Simulation summary

We ran r2SCAN on YNb4TcRu4 in P4/mmm (remark: the magnetic order is undecided) and found that its largest atomic moment is 0.25 μB, its magnetisation is 0.06 T, its size of the spin polarisation at Fermi level is 16 % and its lead of parallel spins over the best other order is -1 meV per magnetic atom. When CaGdFeH6 in F-43m is calculated with r2SCAN (remark: the magnetic order is undecided), the largest atomic moment is 6.99 μB, the magnetisation is 1.10 T, the size of the spin polarisation at Fermi level is 100 % and the lead of parallel spins over the best other order is 3 meV per magnetic atom. We ran r2SCAN on V4HO3 in Pm-3m and found that its largest atomic moment is 2.01 μB, its magnetisation is 0.00 T, its size of the spin polarisation at Fermi level is 0.0 % and its lead of parallel spins over the best other order is -366 meV per magnetic atom. We ran r2SCAN on La2MgRu3 in R-3m and found that its largest atomic moment is 0.86 μB and its size of the spin polarisation at Fermi level is 0.0 %. When chromium selenide bromide in P42/mmc is calculated with r2SCAN (remark: the magnetic order is undecided), the largest atomic moment is 2.95 μB, the magnetisation is 0.49 T and the lead of parallel spins over the best other order is 0.0 meV per magnetic atom. We ran r2SCAN on chromium aluminum carbide MAX phase in P63/mmc and found that its largest atomic moment is 1.32 μB, its magnetisation is 0.00 T, its size of the spin polarisation at Fermi level is 0.0 % and its lead of parallel spins over the best other order is -75 meV per magnetic atom. We ran r²SCAN+rVV10 on SrFe2P2 in I4/mmm and found that its largest atomic moment is 2.37 μB, its magnetisation is 0.00 T, its size of the spin polarisation at Fermi level is 0.0 % and its lead of parallel spins over the best other order is -147 meV per magnetic atom. When Tc4Fe2GeSi in R-3m is calculated with PBE, the largest atomic moment is 2.35 μB, the magnetisation is 0.00 T, the size of the spin polarisation at Fermi level is 0.0 % and the lead of parallel spins over the best other order is -19 meV per magnetic atom. When Sc3CuC in Pm-3m is calculated with r²SCAN+rVV10, the largest atomic moment is 0.18 μB, the magnetisation is 0.22 T, the size of the spin polarisation at Fermi level is 13 % and the lead of parallel spins over the best other order is 20.2 meV per magnetic atom. When Li2RhPt in P-6m2 is calculated with r²SCAN+rVV10, the largest atomic moment is 0.27 μB, the magnetisation is 0.05 T, the size of the spin polarisation at Fermi level is 32 % and the lead of parallel spins over the best other order is 1 meV per magnetic atom. When Ta3Ru4Ga in Im-3m is calculated with r2SCAN (remark: the magnetic order is undecided), the largest atomic moment is 0.22 μB, the magnetisation is 0.08 T, the size of the spin polarisation at Fermi level is 33 % and the lead of parallel spins over the best other order is 1.9 meV per magnetic atom. When CoRuZnB2 in Amm2 is calculated with r²SCAN+rVV10, the largest atomic moment is 0.97 μB, the magnetisation is 0.00 T, the size of the spin polarisation at Fermi level is 0.0 % and the lead of parallel spins over the best other order is -4 meV per magnetic atom. We ran r2SCAN on YTiSi in P4/nmm and found that its largest atomic moment is 0.69 μB, its magnetisation is 0.08 T, its size of the spin polarisation at Fermi level is 31 % and its lead of parallel spins over the best other order is 37.4 meV per magnetic atom. We ran r²SCAN+rVV10 on RbCoP in P4/nmm (remark: the magnetic order is undecided) and found that its largest atomic moment is 0.35 μB, its magnetisation is 0.05 T, its size of the spin polarisation at Fermi level is 33 % and its lead of parallel spins over the best other order is 0.0 meV per magnetic atom. When 3R-TaS2 in R3m is calculated with r²SCAN+rVV10 (remark: the magnetic order is undecided), the largest atomic moment is 0.31 μB and the size of the spin polarisation at Fermi level is 55 %. We ran r2SCAN on La3AlP in Cmcm and found that its largest atomic moment is 0.13 μB, its magnetisation is 0.08 T and its size of the spin polarisation at Fermi level is 45 %. When FeIr4 in I4/mmm is calculated with r2SCAN, the largest atomic moment is 3.04 μB, the magnetisation is 0.00 T, the size of the spin polarisation at Fermi level is 0.0 % and the lead of parallel spins over the best other order is -96 meV per magnetic atom. We ran r2SCAN on Nb2Te in P4/nmm (remark: the magnetic order is undecided) and found that its largest atomic moment is 0.06 μB, its magnetisation is 0.01 T, its size of the spin polarisation at Fermi level is 14 % and its lead of parallel spins over the best other order is 0.0 meV per magnetic atom. We ran r2SCAN on TaMnFeRu in F-43m and found that its largest atomic moment is 3.62 μB, its magnetisation is 0.00 T, its size of the spin polarisation at Fermi level is 0.0 % and its lead of parallel spins over the best other order is -42 meV per magnetic atom. When Cu2OF2 in Ibam is calculated with r2SCAN, the largest atomic moment is 0.63 μB, the magnetisation is 0.00 T and the lead of parallel spins over the best other order is -48 meV per magnetic atom. When MoPt2-type VPt2 in Immm is calculated with r2SCAN, the largest atomic moment is 1.10 μB, the magnetisation is 0.00 T, the size of the spin polarisation at Fermi level is 0.0 % and the lead of parallel spins over the best other order is -49 meV per magnetic atom. When Pt2NiGe in P4/mmm is calculated with r2SCAN, the largest atomic moment is 0.58 μB, the magnetisation is 0.00 T, the size of the spin polarisation at Fermi level is 0.0 % and the lead of parallel spins over the best other order is -24 meV per magnetic atom. We ran r2SCAN on Co2Ni2BeB4 in Immm and found that its largest atomic moment is 0.67 μB, its magnetisation is 0.00 T, its size of the spin polarisation at Fermi level is 0.0 % and its lead of parallel spins over the best other order is -5 meV per magnetic atom. We ran r2SCAN on cobalt monogermanide in Pnma and found that its largest atomic moment is 1.02 μB, its magnetisation is 0.00 T and its lead of parallel spins over the best other order is -54.6 meV per magnetic atom.